At the r²SCAN level, Na$_2$Nb$_3$O$_6$ [P-62m, #189] shows a formation energy of -2.55 eV/atom. According to r²SCAN, MgOs$_2$O$_6$ [P4$_2$/mnm, #136] has a formation energy of -1.58 eV/atom. According to r²SCAN, Mg$_2$TeI$_2$ [Ibam, #72] has a formation energy of -1.08 eV/atom. At the r²SCAN level, FeSe$_2$ [Cmce, #64] shows a formation energy of -0.23 eV/atom. Measurements on FeSe2 (phase not stated) find a formation enthalpy of -108.7 kJ/mol, or -0.3755 eV/atom (298.15 K, derived from measured decomposition enthalpy at 857 K, decomposition calorimetry).